| formula | case | method | remark | result |
|---|---|---|---|---|
| amorphous SiO2 | reaction Si-O + NH3 → Si-NH2 + H-O of one molecule with one Si-O bond, lowest found in a search over such bonds | PBE0-D3(BJ) on r2SCAN+rVV10 geometries | barely checked against measurements; a learned potential made the glass; probably about 0.2 eV too low, to judge by coupled cluster on molecules | transition-state energy relative to the gas-phase molecule and pristine glass 0.24 eV |
| crystalline SiGe (F-43m) containing 6.25 P_Si impurities per hundred Si sites (1.5×10²¹ cm⁻³) | ordered alloy, periodic array of neutral dopants, at the undoped r2SCAN lattice, no spin-orbit coupling | r²SCAN | not checked against measurements | number of conduction-band electrons per donor 1 |
| low-density amorphous InGaZnO₄ (5.24 g/cm³) | O atom (neighbours In at 2.05 Å (which has 3 O), In at 2.05 Å (5 O), In at 2.14 Å (5 O); 2.2 Å from the defect) at an O vacancy (charge +1; the missing O was bonded to 3 In and 1 Zn; nearest metals In at 1.6 Å, In at 2.0 Å, In at 2.8 Å, Zn at 2.8 Å and Zn at 3.3 Å) | HSE06 on r2SCAN geometries | a learned potential made the glass; this form is never the stable one in HSE06 | l = 0 component of the spin population in the atom's PAW augmentation sphere 0.004 electrons; p-orbital spin population in the atom's PAW sphere 0.058 electrons |
| CH2CO adsorbed on Ru(10-15) | - | RPBE//rev-vdW-DF2 | the same calculation in rev-vdW-DF2 missed its lab check | E_ad (negative = bound) -1.27 eV; ΔE_f (vs. CH₄(g), H₂O(g), H₂(g)) 2.68 eV |